Calculated properties

PBEsol ΔSCF on r2SCAN+rVV10 geometries gives a surface Al atom (bonded to F and 4 O, and to F of the adsorbate; 3.5 Å below the adsorbate-free surface's top heavy atom) beside reacted NF3 (split into NO (with O from the slab, with no bond to the surface) and 3 × F (on Al)) on a-Al2O3 (7.2 F/nm²) (θ = 0.90 nm⁻²) (remark: its lab check passed, but had no case like this; one small patch, and a learned potential made the glass; the surface is metastable, as it has a lower form; other products may be lower) a core-level Al 2p3/2 binding-energy shift (relative to the substrate's own line) of 0.42 eV.
PBEsol ΔSCF on r2SCAN+rVV10 geometries predicts that an Al atom (bonded to 2 C, and to 2 Ru of the surface) of intact adsorbed AlHMe2 on bare RuAl (110) substrate (θ = 1.00 nm⁻²) (remark: not checked against measurements; partly dissociated, with a bond stretched by over 18%; at best metastable, as a reacted form is lower) has a core-level Al 2p3/2 binding-energy shift (relative to Al bonded to H and 2 C in gaseous AlHMe2, after adding the adsorbate-free surface's work function) of -3.15 eV.
PBEsol ΔSCF on r2SCAN+rVV10 geometries predicts that an Al atom (bonded to 2 C, and to O and Ru of the surface) of intact adsorbed AlMe3 on Ru(0001), with a quarter layer of O in hcp hollows (2×2) (coverage 0.99 per nm²) (remark: not checked against measurements; partly dissociated, with a bond stretched by over 18%; at best metastable, as a reacted form is lower) has a core-level Al 2p3/2 binding-energy shift (relative to Al bonded to 3 C in gaseous AlMe3, after adding the adsorbate-free surface's work function) of -0.71 eV.
r2SCAN ΔSCF on r2SCAN+rVV10 geometries predicts that a surface Al atom (bonded to 6 Ni and 2 Al, and to O of the adsorbate; 0.2 Å above the adsorbate-free surface's top heavy atom) beside intact adsorbed iPrOH on bare NiAl (110) substrate (θ = 1.08 nm⁻²) (remark: its lab check passed, but had no case like this) has a core-level Al 2p3/2 binding-energy shift (relative to the substrate's own line) of 0.42 eV, an initial-state part of the Al 2p3/2 shift (relative to the substrate's own line) of 0.50 eV and a final-state (screening) part of the Al 2p3/2 shift (relative to the substrate's own line) of -0.08 eV.
r2SCAN ΔSCF on r2SCAN+rVV10 geometries predicts that an Al atom (in C4H10AlO; bonded to O and C, and to 2 N of the surface) of the adsorbed product of the step N-H* + AlMe2(OiPr) → N-AlMe(OiPr)* + CH4 on AlN(10-10) slab with each top Al terminated by a single NH2 and each top N by a single H (θ = 1.08 nm⁻²) (remark: not checked against measurements; the product may have lower forms) has a core-level Al 2p3/2 binding-energy shift (relative to Al bonded to O and 2 C in gaseous AlMe2(OiPr)) of -1.86 eV, an initial-state part of the Al 2p3/2 shift (relative to Al bonded to O and 2 C in gaseous AlMe2(OiPr)) of -0.45 eV and a final-state (screening) part of the Al 2p3/2 shift (relative to Al bonded to O and 2 C in gaseous AlMe2(OiPr)) of -1.41 eV.
r2SCAN ΔSCF on r2SCAN+rVV10 geometries gives an Al atom (in C6H20AlN3; bonded to 3 N, and to O of the surface) of reacted Al(NMe2)3 (turned into C6H20AlN3 (with H2 from the slab, on O)) on am-SiO2 with a surface OH concentration of 4.1 per nm² (θ = 0.69 nm⁻²) (remark: not checked against measurements; one small patch, and a learned potential made the glass; the surface is metastable, as it has a lower form; other products may be lower) a core-level Al 2p3/2 binding-energy shift (relative to Al bonded to 3 N in gaseous Al(NMe2)3) of 1.23 eV, an initial-state part of the Al 2p3/2 shift (relative to Al bonded to 3 N in gaseous Al(NMe2)3) of 1.69 eV and a final-state (screening) part of the Al 2p3/2 shift (relative to Al bonded to 3 N in gaseous Al(NMe2)3) of -0.46 eV.
PBEsol ΔSCF on r2SCAN+rVV10 geometries gives an Al atom (bonded to 3 C, and to N of the surface) of intact adsorbed AlMe3 on bare TiN (100) substrate (θ = 0.86 nm⁻²) (remark: not checked against measurements) a core-level Al 2p3/2 binding-energy shift (relative to Al bonded to 3 C in gaseous AlMe3, after adding the adsorbate-free surface's work function) of -3.16 eV.
PBEsol ΔSCF on r2SCAN+rVV10 geometries gives an Al atom (bonded to 4 Ta of the surface) of reacted AlCl3 (split into Al (on Ta) and 3 × Cl (on Ta)) on bare Ta(110) (coverage 0.81 per nm²) (remark: not checked against measurements; other products may be lower) a core-level Al 2p3/2 binding-energy shift (relative to Al bonded to 3 Cl in gaseous AlCl3, after adding the adsorbate-free surface's work function) of -5.60 eV.